formula & symmetry & case & functional & result \\
\hline
Sc$_2$Ge$_2$Te$_5$ & No. 164 & - & LDA (VWN) & m$_e$* 0.49 mₑ \\
ScTiBiAlO$_6$ & No. 146 & +0.8% biaxial strain in the (0001) plane & PBEsol & density of states within about 0.2 eV of the Fermi energy 0.268 states/eV per atom; spin polarization near the Fermi level 14.31 %; max. atomic spin moment m$_s$ 0.196 Bohr magnetons; E(ε) − E(0) 1.236 meV atom⁻¹; direction-averaged in-plane stress σ$_{ip}$ (positive for tension) 2.578 GPa \\
Fe$_2$CoNi & No. 123 & - & WC & total magnetic moment per atom 2.0 μB per atom \\
In3Ga5N8 & Pm & +1.5% biaxial strain in the (001) plane & PBEsol & unit-cell edge length a 5.459 Å; unit-cell parameter b 6.712 Å; unit-cell parameter c 5.690 Å; ρ 6.412 g/cm³; average nearest-neighbor distance 1.992 Å; shortest In nearest-neighbour distance 2.120 Å \\
LiFeHf2O6 & R3 & - & PBE+U & total magnetic moment per atom 0.5 μB per atom \\
W$_3$MoS$_2$Se$_6$ & No. 6 & +1.5% uniaxial strain along [010] & PBE+D3(BJ) & atomic volume 19 Å³/atom \\
PbGe2Te3 & Immm & - & r²SCAN & enthalpy of formation -0.1 eV per atom \\
Ta5NbN3 & Cm & - & PET-MAD-S 1.6 (machine-learned potential) & lowest q = 0 optical phonon frequency ν$_{opt}$ (minus sign if imaginary) 90.54 1/cm \\